Q: What does PBEsol on HSE06 geometries give for Cd at a substitutional site in diamond (carbon) (charge 0, spin 1, about C3v symmetry, nucleus: C with 3 C at 1.49 Å and 1 Cd at 1.89 Å, 3.15 Å from the atom with the most spin)?
A: The A_iso(¹³C) is -1.00 MHz, the ¹³C anisotropic hyperfine parameter b (A∥ = a + 2b) is 1.90 MHz and the local spin population from Voronoi analysis is 0.046 electrons.